Task: estimate the rev-vdW-DF2//r2SCAN+rVV10 result for the reaction O-H* + O-Zr(NMe2)3* → (O)2Zr(NMe2)2* + HNMe2 (later ligand exchange; following O-H* + Zr(NMe2)4 → O-Zr(NMe2)3* + HNMe2; the grafted Zr is bonded to one O of the surface) on amorphous SiO2 with 4.1 OH/nm² (1.45 nm² simulation cell) (remark: not checked against measurements; may be largely strain; one patch of a glass that a learned potential made; other bonds change too).
Answer: ΔE to the non-interacting products (reaction energy) -0.93 eV, reaction energy ΔE before by-product desorption, products adsorbed -1.66 eV and product desorption energy 0.73 eV

Q: What does r2SCAN ΔSCF on r2SCAN+rVV10 geometries give for a Cl atom (bonded to Ti, and to Al of the surface; one of 4 alike) of intact adsorbed TiCl4 on bare NiAl(110) (coverage 1.08 per nm²) (remark: not checked against measurements)?
A: The Cl 2p3/2 core-electron binding energy shift (ΔCEBE) relative to Cl bound to Ti in an isolated TiCl4 molecule once the adsorbate-free substrate's work function is added is -2.45 eV, the initial-state contribution to the chlorine 2p3/2 chemical shift from chlorine bonded to titanium in TiCl4 vapour, corrected by adding the adsorbate-free substrate's work function is -0.17 eV and the final-state contribution to the Cl 2p3/2 core-level shift relative to Cl bonded to Ti in gas-phase TiCl4, with the work function of the adsorbate-free surface added is -2.28 eV.

Task: estimate the DFT-HSE06 result for wurtzite Al0.75Sc0.25N with Mg on 4.17% of the cation sites and Si on 4.17% of the cation sites (stress-free, one quasi-random Al32Sc12Si2Mg2N48 cell).
Answer: clamped static relative permittivity perpendicular to the c axis 8.97 and c-axis static dielectric constant, strain-clamped 12.05

Task: estimate the r2SCAN + spin-orbit coupling result for intermetallic Li2IrIn in F-43m (remark: not checked against measurements).
Answer: ρλ at constant λ 11.8 ×10⁻¹⁶ Ω m²

Task: estimate the DFT (LDA) result for wurtzite ZnO with Mg on 16.7% of the cation sites ((0001) film at 0% biaxial strain, one quasi-random Zn40Mg8O48 cell, lowest unconstrained path found for polarization reversal in 48 formula units) (remark: not checked against measurements).
Answer: ΔE_sw (switching barrier) 64.4 meV per formula unit

Task: estimate the r2SCAN + T-matrix and Boltzmann transport result for Ta on Al's site in wurtzite AlN in P63mc (neutral, 2 unpaired electrons, 1e20 defects/cm³) (remark: this method missed its lab check; leaves out scattering by the defect's spin or reorientation).
Answer: avg. phonon-defect scattering rate (ΔIFC only, f = 2 THz) 0.51 ns⁻¹, avg. phonon-defect scattering rate (ΔIFC only, f = 3 THz) 2.9 ns⁻¹, avg. phonon-defect scattering rate (ΔIFC only, f = 4 THz) 11 ns⁻¹, avg. phonon-defect scattering rate (ΔIFC only, f = 6 THz) 130 ns⁻¹, avg. phonon-defect scattering rate (ΔIFC only, f = 8 THz) 95 ns⁻¹ and avg. phonon-defect scattering rate (ΔIFC only, f = 12 THz) 59 ns⁻¹

Task: estimate the transition-state theory on r2SCAN+rVV10 result for bis(ethylcyclopentadienyl)ruthenium adsorbed on a full inhibitor layer of isopropanol (bound by iPrOH → C3H7O* + ½ H2; 3.8 per nm²) on clean (0001) surface of ruthenium (1.57 nm² periodic slab model) (remark: not checked against measurements; with estimated vibrations).
Answer: log10 of the molecular desorption rate constant in s⁻¹ at 150 °C 12.0

Task: estimate the HSE06 on r2SCAN geometries result for an O atom (neighbours Ga at 1.87 Å (which has 4 O), Ga at 1.97 Å (5 O), Ga at 2.01 Å (5 O); 3.34 Å from the defect) at an O vacancy (charge +1; the missing O was bonded to 1 In, 1 Ga and 2 Zn; nearest metals Zn at 1.8 Å, Zn at 1.9 Å, Ga at 2.3 Å, In at 2.5 Å and Zn at 2.8 Å) in amorphous In-Ga-Zn oxide (In:Ga:Zn = 1:3:6) (remark: not checked against measurements; a learned potential made the glass; this form is never the stable one in HSE06).
Answer: isotropic ¹⁷O hyperfine constant a_iso -42.9 MHz, smallest-magnitude principal component of the oxygen-17 hyperfine interaction -36.0 MHz, intermediate-magnitude principal value of the ¹⁷O hyperfine tensor -36.1 MHz and largest-magnitude principal value of the ¹⁷O hyperfine tensor -56.5 MHz